Simulation summary

tetragonal Sr$_{2}$PbTiO$_{6}$ (P4/mmm) by mBJ -> electron effective mass m* 0.25 mₑ
trigonal ordered MoSe$_{1.5}$Te$_{0.5}$ (P3m1), -0.5% uniaxial deformation along [11$\bar{2}$0] by PBE+D3(BJ) -> volume 20.7 Å³ per atom
zircon ThGeO$_{4}$, -1% uniaxial deformation along [100] by HSE06 -> calculated band gap 5.77 eV
cubic Sc2O3 (Ia-3) by PBEsol -> ρ 3.885 g/cm^3, average distance from each atom to its closest neighbor 2.083 Å, cell parameter a 9.807 Å, ⟨d⟩ from the Sc site to its 6 NNs 2.113 Å [measured: density 3860 kg/m³ (cubic), a = 9.844 Å (bixbyite)]
HfMoCSi (R3m) by r2SCAN -> ρ 9.178 g/cm^3, average distance from each atom to its closest neighbor 2.292 Å, cell parameter a 3.234 Å, lattice parameter c 18.85 Å, ⟨d⟩ from the Hf site to its 3 NNs 2.237 Å
trigonal TiSiC$_{2}$ (P3m1) by SevenNet-l3i5 (machine-learned potential) (remark: without LO-TO splitting) -> maximum zone-center phonon frequency (no LO-TO splitting) 892 cm-1
rutile SnO$_{2}$, -0.75% biaxial strain parallel to (110) by GLLB-SC -> direction-averaged hole mass m$_{h}$ (harmonic mean) 1.659 mₑ
orthorhombic ordered Sn$_{0.5}$Ge$_{0.5}$O$_{2}$ (Pmn2$_{1}$) by PET-OMAD-S (machine-learned potential) -> volume 10.8 Å³ per atom